DFT results

At the anisotropic Eliashberg theory in PBEsol level, ScHf3Ti2C (space group R3m, rhombohedral) shows a superconducting critical temperature Tc (anisotropic Migdal–Eliashberg) of 0.7 K.
At the r2SCAN, static, by perturbation theory level, RbAu(IO3)4 (space group C2, monoclinic) shows a zero-frequency NLO coefficient d for co-polarized fields, maximized over direction of 11.90 pm/V and a static powder SHG coefficient of 8.09 pm/V.
At the linear response in PBEsol level, rock-salt InP (space group Fm-3m) shows a λep of 0.84.
According to r²SCAN, HgZrO3 (space group R-3c) has a shear modulus of elasticity of 69.5 GPa and an E of 185 GPa.